Relaxed structures from a DFT study of these cases:
- solid Zr(C15H28N3)2(NMe2)2 (C15H28N3 has SMILES CN(C)C(=NC1CCCCC1)[N-]C1CCCCC1); molecular crystal
- gaseous Zr(C15H28N3)2(NMe2)2 (C15H28N3 has SMILES CN(C)C(=NC1CCCCC1)[N-]C1CCCCC1)

They can include metastable forms, forms that only their symmetry keeps from distorting, and reference structures, such as a clean host or a free molecule. Many lattices were held, and may come from another functional.

The crystal (ZrC34H68N8), relaxed in rev-vdW-DF2 with the lattice free:
{"group": "P2_1/c", "cell": {"a": 10.393, "b": 34.454, "c": 10.447, "beta": 102.87}, "sites": [["C", "4e", 0.0166, 0.7069, 0.6201], ["C", "4e", 0.0197, 0.7107, 0.4746], ["C", "4e", 0.0248, 0.0492, 0.702], ["C", "4e", 0.0364, 0.5094, 0.8375], ["C", "4e", 0.0441, 0.151, 0.5239], ["C", "4e", 0.0526, 0.1526, 0.3795], ["C", "4e", 0.0778, 0.5788, 0.7746], ["C", "4e", 0.1101, 0.0051, 0.2355], ["C", "4e", 0.131, 0.5864, 0.3797], ["C", "4e", 0.1337, 0.683, 0.6949], ["C", "4e", 0.152, 0.7268, 0.4566], ["C", "4e", 0.1568, 0.5641, 0.677], ["C", "4e", 0.159, 0.1813, 0.3598], ["C", "4e", 0.178, 0.1416, 0.6143], ["C", "4e", 0.2071, 0.1182, 0.0626], ["C", "4e", 0.2164, 0.5239, 0.7187], ["C", "4e", 0.2596, 0.0767, 0.0651], ["C", "4e", 0.2645, 0.7009, 0.6801], ["C", "4e", 0.2684, 0.703, 0.534], ["C", "4e", 0.2841, 0.1702, 0.5935], ["C", "4e", 0.2924, 0.1709, 0.4483], ["C", "4e", 0.3095, 0.5392, 0.384], ["C", "4e", 0.3212, 0.1473, 0.0918], ["C", "4e", 0.3248, 0.5865, 0.5663], ["C", "4e", 0.3438, 0.6537, 0.0487], ["C", "4e", 0.346, 0.5853, 0.0677], ["C", "4e", 0.3483, 0.2315, 0.8178], ["C", "4e", 0.3519, 0.072, 0.9709], ["C", "4e", 0.3691, 0.062, 0.4733], ["C", "4e", 0.4143, 0.1422, 0.9983], ["C", "4e", 0.418, 0.0323, 0.6822], ["C", "4e", 0.468, 0.1006, 0.9997], ["C", "4e", 0.4752, 0.7379, 0.2676], ["C", "4e", 0.4991, 0.1902, 0.7241], ["H", "4e", 0.0043, 0.6816, 0.4286], ["H", "4e", 0.0098, 0.1796, 0.552], ["H", "4e", 0.0195, 0.7363, 0.6642], ["H", "4e", 0.0289, 0.6064, 0.7383], ["H", "4e", 0.0306, 0.6297, 0.9621], ["H", "4e", 0.039, 0.0086, 0.1397], ["H", "4e", 0.0406, 0.5116, 0.1504], ["H", "4e", 0.0443, 0.6605, 0.1831], ["H", "4e", 0.0534, 0.5642, 0.3748], ["H", "4e", 0.0624, 0.2292, 0.0774], ["H", "4e", 0.0749, 0.0603, 0.6266], ["H", "4e", 0.0773, 0.1936, 0.8696], ["H", "4e", 0.0774, 0.1233, 0.3482], ["H", "4e", 0.0861, 0.5603, 0.5811], ["H", "4e", 0.1024, 0.0459, 0.7931], ["H", "4e", 0.1056, 0.6118, 0.4328], ["H", "4e", 0.1066, 0.5114, 0.934], ["H", "4e", 0.1284, 0.653, 0.6571], ["H", "4e", 0.1302, 0.2109, 0.384], ["H", "4e", 0.1311, 0.5953, 0.278], ["H", "4e", 0.1329, 0.6811, 0.8002], ["H", "4e", 0.1439, 0.1215, 0.134], ["H", "4e", 0.1439, 0.1243, 0.9643], ["H", "4e", 0.148, 0.5857, 0.8677], ["H", "4e", 0.1535, 0.034, 0.2627], ["H", "4e", 0.1539, 0.7274, 0.3513], ["H", "4e", 0.1623, 0.7426, 0.9908], ["H", "4e", 0.166, 0.182, 0.2561], ["H", "4e", 0.1708, 0.1423, 0.7183], ["H", "4e", 0.177, 0.0559, 0.0396], ["H", "4e", 0.2099, 0.1119, 0.5954], ["H", "4e", 0.2408, 0.5143, 0.3805], ["H", "4e", 0.2411, 0.6551, 0.0635], ["H", "4e", 0.2427, 0.5852, 0.0818], ["H", "4e", 0.2518, 0.1997, 0.6152], ["H", "4e", 0.2605, 0.0613, 0.4665], ["H", "4e", 0.2637, 0.7312, 0.7154], ["H", "4e", 0.2653, 0.6731, 0.4946], ["H", "4e", 0.2702, 0.5133, 0.6454], ["H", "4e", 0.2722, 0.2484, 0.2646], ["H", "4e", 0.2823, 0.1774, 0.0845], ["H", "4e", 0.2904, 0.5271, 0.8125], ["H", "4e", 0.297, 0.077, 0.8686], ["H", "4e", 0.3025, 0.2033, 0.8283], ["H", "4e", 0.3112, 0.0288, 0.6809], ["H", "4e", 0.3135, 0.0694, 0.1661], ["H", "4e", 0.3189, 0.5451, 0.2827], ["H", "4e", 0.3245, 0.142, 0.4214], ["H", "4e", 0.359, 0.6788, 0.9886], ["H", "4e", 0.3617, 0.1485, 0.8964], ["H", "4e", 0.3631, 0.7158, 0.5237], ["H", "4e", 0.3637, 0.5573, 0.0239], ["H", "4e", 0.3699, 0.1916, 0.4362], ["H", "4e", 0.3767, 0.1434, 0.1947], ["H", "4e", 0.3866, 0.2435, 0.9177], ["H", "4e", 0.3894, 0.0419, 0.9745], ["H", "4e", 0.39, 0.0861, 0.4117], ["H", "4e", 0.3938, 0.0344, 0.4289], ["H", "4e", 0.4064, 0.5304, 0.4426], ["H", "4e", 0.4087, 0.7274, 0.176], ["H", "4e", 0.4103, 0.6567, 0.1477], ["H", "4e", 0.411, 0.5868, 0.1681], ["H", "4e", 0.4177, 0.7421, 0.3429], ["H", "4e", 0.4497, 0.0053, 0.6396], ["H", "4e", 0.4515, 0.2148, 0.1979], ["H", "4e", 0.4717, 0.5949, 0.4004], ["H", "4e", 0.4722, 0.0343, 0.7852], ["H", "4e", 0.4978, 0.1627, 0.0224], ["N", "4e", 0.2607, 0.5919, 0.6649], ["N", "4e", 0.2612, 0.5726, 0.4434], ["N", "4e", 0.3694, 0.6175, 0.9868], ["N", "4e", 0.375, 0.6793, 0.76], ["N", "4e", 0.4123, 0.1612, 0.6784], ["N", "4e", 0.4423, 0.0663, 0.6081], ["N", "4e", 0.452, 0.5962, 0.5978], ["N", "4e", 0.4549, 0.2268, 0.7496], ["Zr", "4e", 0.4391, 0.6141, 0.8117]]}

A free molecule (34 C, 68 H, 8 N and 1 Zr atoms), relaxed in rev-vdW-DF2:
111
pbc="F F F"
H -3 3.942 -1.802
H -2.245 4.547 -0.298
H -2.882 2.877 -0.362
H 0.644 3.594 -2.491
H 0.037 4.984 -1.539
H -0.836 4.446 -3.004
H 2.546 0.068 3.215
H 2.673 -1.181 4.498
H 1.727 0.311 4.781
H -0.563 -0.966 5.129
H -0.822 -2.3 3.954
H 0.542 -2.369 5.097
H -1.193 -4.194 -2.171
H -1.11 -2.585 -2.95
H -2.652 -3.18 -2.264
H -2.921 -3.369 0.126
H -1.442 -4.364 0.216
H -1.584 -2.881 1.213
H 2.813 -0.353 -3.087
H 1.379 0.687 -2.846
H 1.393 -0.536 -4.155
H 1.261 -2.87 -3.632
H 1.124 -3.403 -1.93
H 2.665 -2.734 -2.547
H -3.649 -1.597 -4.323
H -4.822 -0.606 -5.211
H 4.705 2.171 0.991
H 4.946 3.899 1.304
H -4.688 2.506 3.521
H -3.803 2.648 1.992
H 5.336 -4.634 0.327
H 4.074 -4.1 -0.798
H -3.376 1.407 -4.922
H -2.46 0.111 -5.71
H -5.517 -0.904 -2.813
H -5.213 0.798 -3.195
H 4.748 3.416 -1.164
H 3.456 4.486 -0.598
H 3.223 2.903 2.855
H 2.53 4.173 1.837
H -5.194 0.583 1.967
H -4.447 0.031 3.474
H -2.67 1.576 4.641
H -2.277 3.135 3.9
H 5.618 -2.209 -0.277
H 5.316 -2.417 1.455
H 3.774 -4.361 2.251
H 3.067 -5.45 1.047
H -1.115 1.204 -3.877
H -1.396 -0.511 -3.539
H -4.183 0.238 -1.014
H -3.283 -1.109 -1.722
H 3.204 1.444 -1.042
H 2.538 2.7 -2.091
H 1.015 2.182 1.913
H 2.312 1.138 1.312
H -3.395 -1.111 1.508
H -2.984 0.451 0.787
H -1.266 1.969 1.922
H -0.492 1.434 3.43
H 3.933 -0.542 0.585
H 3.23 -1.581 -0.663
H 1.668 -3.592 0.133
H 1.379 -3.761 1.872
H -2.96 1.847 -2.398
H 1.095 3.495 -0.178
H -1.96 -0.576 3.458
H 2.927 -1.922 2.353
N -1.065 3.168 -1.356
N 0.805 -1.068 3.486
N -1.209 -2.532 -0.838
N 1.123 -1.308 -2.194
N -1.522 0.815 -1.221
N 0.553 1.511 -0.678
N -0.771 -0.685 1.694
N 1.36 -1.138 1.153
C -2.365 3.654 -0.941
C -0.261 4.094 -2.126
C 2.001 -0.444 4.018
C -0.061 -1.695 4.462
C -1.55 -3.143 -2.111
C -1.813 -3.316 0.231
C 1.7 -0.33 -3.106
C 1.557 -2.636 -2.586
C -4.068 -0.576 -4.406
C 4.215 3.162 0.933
C -3.888 2.045 2.917
C 4.454 -3.978 0.234
C -2.943 0.401 -4.761
C -4.721 -0.187 -3.077
C 3.85 3.454 -0.525
C 2.962 3.154 1.812
C -4.255 0.605 2.546
C -2.555 2.093 3.668
C 4.852 -2.515 0.454
C 3.364 -4.403 1.223
C -1.903 0.466 -3.64
C -3.695 -0.109 -1.941
C 2.795 2.472 -1.042
C 1.918 2.168 1.282
C -3.133 -0.067 1.75
C -1.44 1.416 2.865
C 3.639 -1.584 0.363
C 2.144 -3.484 1.124
C -2.535 0.831 -2.283
C 1.527 2.474 -0.171
C -1.801 -0.036 2.504
C 2.523 -2.006 1.325
C -0.665 1.859 -1.092
C 0.458 -0.96 2.142
Zr -0.079 -0.772 -0.544
